Q: What does r2SCAN+rVV10 give for a film of MgS(100) on ScN(100)?
A: The interface separation energy is 0.543 J/m2, the shortest interatomic distance across the interface is 2.19 angstrom and the interface dipole Δ is 0.574 eV.

Q: What does DFT (r2SCAN) give for zircon-type ScPO4 [I41/amd]?
A: The ΔHf is -3.16 eV per atom.

Task: estimate the r2SCAN+rVV10 result for ML MoSe2 in contact with HfTe2.
Answer: energy per unit area to separate the interface into unrelaxed slabs 0.266 J/m2, out-of-plane spacing between the 2D layer and the electrode 3.59 angstrom, work function Φ of the contact 4.88 eV and change in vacuum level upon adsorption of the 2D material -0.0186 eV

Q: What does HSE06 with spin–orbit coupling give for AlAs0.1875P0.8125/Al0.5625Ga0.4375As on AlAs0.8125P0.1875(001)?
A: The conduction band discontinuity ΔEc (positive if higher in Al0.5625Ga0.4375As) is 0.589 eV, the valence band discontinuity ΔEv (positive if higher in AlAs0.1875P0.8125) is -0.571 eV, the calculated energy gap of AlAs0.1875P0.8125 is 1.90 eV and the calculated energy gap of Al0.5625Ga0.4375As is 1.92 eV.